First-principles data

CaGa2As2 (space group R-3m), (01-12) surface, ending in half a plane of Ca over Ga by r²SCAN => specific surface energy 0.95 J m-2
Sn₂(BF₄)F₃ (space group Pnma), (100) surface, top layer 2 F, then SnB, F, 2 F, F and F by r²SCAN+rVV10 => specific surface energy 0.19 J m-2
ZnO (space group F4̄3m), (110) surface, top layer ZnO, then ZnO by r²SCAN => specific surface energy 1.15 J m-2
B1 YSe, (100) surface, top layer YSe, then YSe by r²SCAN => specific surface energy 0.47 J m-2
Na₂CaP₂S₆·8H₂O (space group C2/c), (111̄) surface, top layer S, then NaPS by r²SCAN+rVV10 => specific surface energy 0.61 J m-2
MnGeO₃ ilmenite, (0001) surface, top layer Mn, then 3 O by r²SCAN+U => specific surface energy 0.81 J m-2
Ca2RhCuGa (space group Imm2), (110) surface, ending in half a plane of Ga over Ca by r²SCAN => specific surface energy 1.07 J m-2
CaAs3 (space group P-1), (010) surface, ending in Ca over 2 As by r²SCAN => specific surface energy 0.38 J m-2
MnCo₃Ga₂ (space group Cmmm), (001) surface, top layer a half-occupied layer of MnGa₂, then 3 Co by r²SCAN => specific surface energy 2.08 J m-2
BaSr₂V₂O₈ (space group R3̄m), (0001) surface, top layer Sr, then 3 O by r²SCAN => specific surface energy 0.75 J m-2
hcp Cd, (101̄0) surface, top layer Cd, then Cd by r²SCAN => specific surface energy 0.60 J m-2; vs experiment: Cd (phase not stated): mean surface energy 0.67 J/m² (573 K)
monazite-type YPO₄, (001) surface, top layer O, then 2 O by r²SCAN => specific surface energy 0.76 J m-2